formula; symmetry; system; expt.; method; remark; formation energy [eV/atom]
triclinic ordered CaMgTa0.5Nb0.5N3; P1; SL with (m, n) = (2, 2); -; MS-B86bl; doubtful: it includes the strain energy of another functional's geometry; -0.96
tetragonal intermetallic TaPt2Ni; I4/mmm; -; -; RPA@r2SCAN; -; -0.67
rhombohedral intermetallic BaLa2Fe; R3m; -; -; DFT-r2SCAN; -; 0.35
tetragonal AgInS2; -; -; -; WC; doubtful: it includes the strain energy of another functional's geometry; -0.42
Cr2Ga; I4/mmm; -; -; PET-OMat-S (machine-learned potential); -; -0.03
Hf2CuPd; P21/m; 4 + 4 superlattice; -; DFT-HSE06; -; -0.46
davemaoite (CaSiO3); Pm-3m; -; CaSiO3 (phase not stated): formation enthalpy -1635.2 kJ/mol, or -3.3896 eV/atom (298 K); AM05; doubtful: it includes the strain energy of another functional's geometry; -2.94
orthorhombic intermetallic La4Au3Ga; Pmm2; -; -; DFT-PBEsol; -; -0.71